## WP2 (tungsten diphosphide) [C2/m]
r²SCAN results
nearest-neighbour spacing d(P–P): 2.19 Å
d_NN(W–P): 2.47 Å

## KCo2Se2 [I4/mmm]
r²SCAN results
d_NN(Co–Se): 2.44 Å
d_NN(K–Se): 3.40 Å

## NiPdPt2O6 [Cmmm]
r²SCAN+U results
d_NN(Pd–O): 1.96 Å
d_NN(Pt–O): 2.00 Å
d_NN(Ni–O): 2.14 Å

## MgMnTeO6 [P312]
r²SCAN+U results
d_NN(Mn–O): 1.90 Å
d_NN(Te–O): 1.92 Å
d_NN(Mg–O): 2.15 Å

## rock-salt yttrium monosulphide [Fm-3m]
r²SCAN results
d_NN(Y–S): 2.76 Å

## LuScO3 (lutetium scandium oxide) [Pnma]
r²SCAN results
d_NN(Sc–O): 2.07 Å
d_NN(Lu–O): 2.17 Å

## InCr3VTe8 [R3m]
r²SCAN+rVV10 results
d_NN(V–Te): 2.68 Å
d_NN(Cr–Te): 2.71 Å
d_NN(In–Te): 2.75 Å

## caesium silver indium chloride double perovskite [Fm-3m]
r²SCAN+rVV10 results
d_NN(In–Cl): 2.53 Å
d_NN(Ag–Cl): 2.69 Å
d_NN(Cs–Cl): 3.69 Å

## GdCuOSe [P4/nmm]
r²SCAN results
d_NN(Gd–O): 2.27 Å
d_NN(Cu–Se): 2.50 Å

## ZrTiN2 [R-3m]
r²SCAN results
d_NN(Ti–N): 2.16 Å
d_NN(Zr–N): 2.26 Å

## BaBi6O4(PO4)4 [P-1]
r²SCAN results
d_NN(P–O): 1.53 Å
d_NN(Bi–O): 2.13 Å
d_NN(Ba–O): 2.68 Å

## Ti5C4O [R-3m]
r²SCAN results
d_NN(Ti–C): 2.07 Å
d_NN(Ti–O): 2.23 Å

## Ba3SiS5 [Pnma]
r²SCAN+rVV10 results
d_NN(Si–S): 2.10 Å
d_NN(Ba–S): 3.07 Å

## PuPt [Cmcm]
r²SCAN results
nearest-neighbour spacing d(Pt–Pt): 2.94 Å
d_NN(Pu–Pt): 2.96 Å

## Er6CoBr10 [P-1]
r²SCAN+rVV10 results
d_NN(Er–Co): 2.46 Å
d_NN(Er–Br): 2.74 Å

## MgCdTe2 [Amm2]
r²SCAN+rVV10 results
d_NN(Mg–Te): 2.77 Å
d_NN(Cd–Te): 2.80 Å